{"compound": "Ag2Cu2O3", "space_group": "I41/amd, No. 141", "method": "HSE", "energy of formation [eV/atom]": -0.42}
{"compound": "BaSiBi2", "space_group": "P-1, No. 2", "method": "r²SCAN", "density [g/cm³]": 6.85, "energy above competing phases [meV/atom]": 103, "cohesive energy [eV/atom]": 3.32, "states at Fermi level [per eV per atom]": 0.18}
{"compound": "GdInO2", "space_group": "Pmmn", "method": "r²SCAN", "energy of formation [eV/atom]": -2.49}
{"compound": "Sr3MoTe5", "space_group": "P63/mcm, No. 193", "method": "r²SCAN", "net moment [μB/atom]": 0.00}